InGaZnO4 (space group R3m) with 1.56% Br substitution on the O sublattice (7.7×10²⁰ cm⁻³), Ga and Zn separated into different layers, periodic neutral dopants, 1Ga+3Zn neighbor site, undoped r2SCAN lattice parameters, w/o SOC by TASK on r2SCAN geometries (remark: the same calculation in HSE06 missed its lab check) → optical effective mass along c (undoped host with as many electrons in rigid bands) 0.414 m_e, optical effective mass perpendicular to c (undoped host with as many electrons in rigid bands) 0.396 m_e
P-4m2 GaAlAs2 with 3.4×10²⁰ Se atoms/cm³ occupying 1.56% of the As positions, ordered-alloy model without spin-orbit coupling, periodic arrangement of neutral dopant atoms, undoped bulk r2SCAN cell dimensions by TASK on r2SCAN geometries (remark: the same calculation in HSE06 missed its lab check) → optical effective mass along c (undoped host with as many electrons in rigid bands) 0.320 m_e, optical effective mass perpendicular to c (undoped host with as many electrons in rigid bands) 0.265 m_e
rutile GeO2 (P42/mnm) with F on 2.08% of the O sites (1.5×10²¹ cm⁻³), periodic array of neutral dopants, at the undoped r2SCAN lattice, no spin-orbit coupling by r2SCAN meta-GGA (remark: the same calculation in HSE06 missed its lab check) → optical effective mass along c (undoped host with as many electrons in rigid bands) 0.430 m_e, optical effective mass perpendicular to c (undoped host with as many electrons in rigid bands) 0.530 m_e
wz-CdS (P6_3mc) with Al substituting on 6.25% of the Cd sites, 1.2×10²¹ cm⁻³, periodic impurity array (q = 0), undoped r2SCAN+rVV10 latt. params., w/o SOC by TASK on r2SCAN geometries (remark: the same calculation in HSE06 missed its lab check) → optical effective mass along c (undoped host with as many electrons in rigid bands) 0.495 m_e, optical effective mass perpendicular to c (undoped host with as many electrons in rigid bands) 0.549 m_e
ZnO (P63mc) with As on 1.39% of the Zn sites (5.9×10²⁰ cm⁻³), periodic array of neutral dopants, at the undoped r2SCAN lattice, site symmetry m, no spin-orbit coupling by TASK on r2SCAN geometries (remark: the same calculation in HSE06 missed its lab check; another form is close in energy, and other methods may prefer it) → optical effective mass along c (undoped host with as many electrons in rigid bands) 0.386 m_e, optical effective mass perpendicular to c (undoped host with as many electrons in rigid bands) 0.404 m_e
InAlP2 (P-4m2) with Se on 1.56% of the P sites (3.4×10²⁰ cm⁻³), ordered alloy, periodic array of neutral dopants, at the undoped r2SCAN lattice, no spin-orbit coupling by TASK on r2SCAN geometries (remark: the same calculation in HSE06 missed its lab check) → optical effective mass along c (undoped host with as many electrons in rigid bands) 0.390 m_e, optical effective mass perpendicular to c (undoped host with as many electrons in rigid bands) 0.590 m_e
InGaZnO4 (R3m) with Lu on 11.1% of the Zn sites (1.4×10²¹ cm⁻³), crystal with Ga and Zn in separate layers, periodic array of neutral dopants, at the undoped r2SCAN lattice, no spin-orbit coupling by r2SCAN meta-GGA (remark: the same calculation in HSE06 missed its lab check) → optical effective mass along c (undoped host with as many electrons in rigid bands) 0.519 m_e, optical effective mass perpendicular to c (undoped host with as many electrons in rigid bands) 0.444 m_e
2H-WSe2 (P63/mmc) substitutionally doped with bromine to 5.0×10²⁰ cm⁻³ (1.56% of the selenium sites), layered bulk crystal, periodic neutral dopants, pristine r2SCAN+rVV10 cell, no SOC by LAK on r2SCAN+rVV10 geometries (remark: the same calculation in HSE06 missed its lab check) → optical effective mass along c (undoped host with as many electrons in rigid bands) 0.521 m_e, optical effective mass perpendicular to c (undoped host with as many electrons in rigid bands) 0.577 m_e
P-4m2 InAlP2 with 6.8×10²⁰ Zn atoms/cm³ occupying 6.25% of the In positions, ordered-alloy model without spin-orbit coupling, periodic arrangement of neutral dopant atoms, undoped bulk r2SCAN cell dimensions by LAK on r2SCAN geometries (remark: the same calculation in HSE06 missed its lab check) → optical effective mass along c (undoped host with as many holes in rigid bands) 0.775 m_e, optical effective mass perpendicular to c (undoped host with as many holes in rigid bands) 0.668 m_e
Zn2SnO4 (P4122) with Ce at 3.12% of the Zn positions and a dopant density of 7.7×10^20 cm^-3, uncharged dopants in a regular array, each next to 4 oxygen atoms, r2SCAN lattice as before doping, SOC ignored by r2SCAN meta-GGA (remark: the same calculation in HSE06 missed its lab check; the relaxation didn't fully converge) → optical effective mass along c (undoped host with as many electrons in rigid bands) 0.403 m_e, optical effective mass perpendicular to c (undoped host with as many electrons in rigid bands) 0.397 m_e
wurtzite CdS (P6₃mc) in which 1.39% of the S sites hold I, a dopant density of 2.8×10²⁰ cm⁻³, periodic impurity array (q = 0), undoped r2SCAN+rVV10 latt. params., w/o SOC by r2SCAN meta-GGA (remark: the same calculation in HSE06 missed its lab check) → optical effective mass along c (undoped host with as many electrons in rigid bands) 0.287 m_e, optical effective mass perpendicular to c (undoped host with as many electrons in rigid bands) 0.314 m_e
substitutionally Si-doped Zn2SnO4 (P4122) (6.25% of Zn sites, 1.5×10²¹ cm⁻³), neutral dopant in a periodic supercell, site coordinated by 4 O, undoped r2SCAN lattice parameters, site symmetry 2, without SOC by HSE06 on r2SCAN geometries (remark: this method missed its lab check; another form is close in energy, and other methods may prefer it) → optical effective mass along c (undoped host with as many electrons in rigid bands) 0.556 m_e, optical effective mass perpendicular to c (undoped host with as many electrons in rigid bands) 0.573 m_e
germanium-doped R3m InGaZnO4 with a dopant concentration of 1.4×10²¹ cm⁻³ (11.1% of the zinc sites), layered Ga/Zn ordering, periodically repeated neutral impurities of C_s symmetry, r2SCAN lattice of the pure host crystal, spin-orbit coupling not included by HSE06 on r2SCAN geometries (remark: this method missed its lab check) → optical effective mass along c (undoped host with as many electrons in rigid bands) 1.05 m_e, optical effective mass perpendicular to c (undoped host with as many electrons in rigid bands) 0.514 m_e
P-4m2 GaAlAs2 with 3.4×10²⁰ Si atoms/cm³ occupying 1.56% of the As positions, ordered-alloy model without spin-orbit coupling, periodic arrangement of neutral dopant atoms, undoped bulk r2SCAN cell dimensions by r2SCAN meta-GGA (remark: the same calculation in HSE06 missed its lab check) → optical effective mass along c (undoped host with as many holes in rigid bands) 0.465 m_e, optical effective mass perpendicular to c (undoped host with as many holes in rigid bands) 0.469 m_e
P-4m2 GaAlAs2 with 3.4×10²⁰ Te atoms/cm³ occupying 1.56% of the As positions, ordered-alloy model without spin-orbit coupling, periodic arrangement of neutral dopant atoms, undoped bulk r2SCAN cell dimensions by r2SCAN meta-GGA (remark: the same calculation in HSE06 missed its lab check) → optical effective mass along c (undoped host with as many electrons in rigid bands) 0.337 m_e, optical effective mass perpendicular to c (undoped host with as many electrons in rigid bands) 0.254 m_e
P-4m2 Si3Ge with 3.8×10²⁰ Tl atoms/cm³ occupying 3.12% of the Ge positions, ordered-alloy model without spin-orbit coupling, periodic arrangement of neutral dopant atoms, undoped bulk r2SCAN cell dimensions by TASK on r2SCAN geometries (remark: the same calculation in HSE06 missed its lab check) → optical effective mass along c (undoped host with as many holes in rigid bands) 0.293 m_e, optical effective mass perpendicular to c (undoped host with as many holes in rigid bands) 0.296 m_e
Zn2SnO4 (P4122) with Al at 3.12% of the Zn positions and a dopant density of 7.7×10^20 cm^-3, uncharged dopants in a regular array, each next to 6 oxygen atoms, r2SCAN lattice as before doping, SOC ignored by LAK on r2SCAN geometries (remark: the same calculation in HSE06 missed its lab check) → optical effective mass along c (undoped host with as many electrons in rigid bands) 0.403 m_e, optical effective mass perpendicular to c (undoped host with as many electrons in rigid bands) 0.398 m_e
ZnO (space group P63mc) with 1.39% Lu occupancy of the Zn sites (5.9×10²⁰ Lu atoms per cm³), periodic dopants in charge state q = 0, undoped lattice parameters from r2SCAN, w/o SOC by LAK on r2SCAN geometries (remark: the same calculation in HSE06 missed its lab check) → optical effective mass along c (undoped host with as many electrons in rigid bands) 0.389 m_e, optical effective mass perpendicular to c (undoped host with as many electrons in rigid bands) 0.403 m_e
rhenium-doped R3m InGaZnO4 with a dopant concentration of 1.4×10²¹ cm⁻³ (11.1% of the indium sites), gallium and zinc occupying different crystal layers, neutral dopant superlattice, r2SCAN cell parameters of the undoped host, SOC excluded by LAK on r2SCAN geometries (remark: the same calculation in HSE06 missed its lab check) → optical effective mass along c (undoped host with as many electrons in rigid bands) 0.518 m_e, optical effective mass perpendicular to c (undoped host with as many electrons in rigid bands) 0.444 m_e
GaAlAs2 (P-4m2) with Si on 6.25% of the Al sites (6.8×10²⁰ cm⁻³), ordered alloy, periodic array of neutral dopants, at the undoped r2SCAN lattice, no spin-orbit coupling by HSE06 on r2SCAN geometries (remark: this method missed its lab check) → optical effective mass along c (undoped host with as many electrons in rigid bands) 0.368 m_e, optical effective mass perpendicular to c (undoped host with as many electrons in rigid bands) 0.307 m_e
2H-MoTe2 (P63/mmc) substitutionally doped with arsenic to 4.1×10²⁰ cm⁻³ (1.56% of the tellurium sites), layered bulk crystal, periodic neutral dopants, pristine r2SCAN+rVV10 cell, no SOC by r2SCAN on r2SCAN+rVV10 geometries (remark: the same calculation in HSE06 missed its lab check) → optical effective mass along c (undoped host with as many holes in rigid bands) 2.65 m_e, optical effective mass perpendicular to c (undoped host with as many holes in rigid bands) 1.06 m_e
P-4m2 Si3Ge with 1.9×10²⁰ As atoms/cm³ occupying 0.521% of the Si positions, ordered alloy, neutral dopant supercell, mm2 site bonded to 2 Si and 2 Ge, cell not relaxed after doping (undoped r2SCAN lattice), no spin-orbit by r2SCAN meta-GGA (remark: the same calculation in HSE06 missed its lab check; another form is close in energy, and other methods may prefer it) → optical effective mass along c (undoped host with as many electrons in rigid bands) 0.311 m_e, optical effective mass perpendicular to c (undoped host with as many electrons in rigid bands) 0.581 m_e
InGaZnO4 (space group R3m) with 1.56% I substitution on the O sublattice (7.7×10²⁰ cm⁻³), Ga and Zn separated into different layers, periodic neutral dopants, 1Ga+3Zn neighbor site, undoped r2SCAN lattice parameters, w/o SOC by TASK on r2SCAN geometries (remark: the same calculation in HSE06 missed its lab check) → optical effective mass along c (undoped host with as many electrons in rigid bands) 0.414 m_e, optical effective mass perpendicular to c (undoped host with as many electrons in rigid bands) 0.396 m_e
InN (P63mc) with Se on 2.78% of the N sites (8.9×10²⁰ cm⁻³), periodic array of neutral dopants, at the undoped r2SCAN lattice, no spin-orbit coupling by r2SCAN meta-GGA (remark: the same calculation in HSE06 missed its lab check) → optical effective mass along c (undoped host with as many electrons in rigid bands) 0.402 m_e, optical effective mass perpendicular to c (undoped host with as many electrons in rigid bands) 0.440 m_e